DFT results

* Zr₂Ta₃Al in Cmmm: DFT (r2SCAN) N(E) within ~0.4 eV of E_F 1.108 states/eV per atom, ω_max(Γ) of the simulation cell 312.4 1/cm
* Ag₃SF₂ in C2/m: optB88-vdW N(E) within ~0.4 eV of E_F 0.324 states/eV per atom
* NbWSi in Pnma: HISS N(E) within ~0.4 eV of E_F 0.445 states/eV per atom
* LaYBi in P4/nmm: GAM N(E) within ~0.4 eV of E_F 1.676 states/eV per atom
* LaCuAl₃ in Fmm2: HISS N(E) within ~0.4 eV of E_F 0.229 states/eV per atom
* In₅GaP₂Bi₄ in C2: DFT (r2SCAN) N(E) within ~0.4 eV of E_F 0.073 states/eV per atom
* ZrCo₂Ge in Immm: hybrid DFT (HSE06) N(E) within ~0.4 eV of E_F 0.266 states/eV per atom, degree of spin polarisation around E_F -17.04 %, largest on-site spin moment 1.409 μ_B
* Fe6Co4NiPd in C2/m: DFT (r2SCAN) (remark: doubtful: it relaxed to a cell whose proportions differ from the given one's by over 8%) N(E) within ~0.4 eV of E_F 0.756 states/eV per atom, degree of spin polarisation around E_F -64.69 %, ω_max(Γ) of the simulation cell 319.3 1/cm, largest on-site spin moment 3.149 μ_B, alloy formation enthalpy from the Cmmm parent compounds Fe₃Co₂Ni and Fe₃Co₂Pd 10.15 meV/atom
* Ta₃Nb₂W in Cmmm: revTPSS N(E) within ~0.4 eV of E_F 1.183 states/eV per atom
* Re9C2N in P-62m: r2SCAN+rVV10 N(E) within ~0.4 eV of E_F 0.400 states/eV per atom
* SrRu2SiGe in I4mm: r2SCAN+D3(BJ) N(E) within ~0.4 eV of E_F 0.403 states/eV per atom, alloy formation enthalpy from the I4/mmm parent compounds SrRu₂Ge₂ and SrRu₂Si₂ -4.337 meV/atom
* MoTa4NbC6 in P3m1: optB88-vdW N(E) within ~0.4 eV of E_F 0.388 states/eV per atom